rev-vdW-DF2 gives MoCl₅* on CO-precovered Mo(110), 10.7 CO nm⁻² (1.12 nm² cell) (remark: an adsorbed state may be short-lived; only a state on top of the layer, and a chemisorbed one may have been missed; it may split as it lands) a longest Mo-Cl bond length within the adsorbate of 2.31 Å.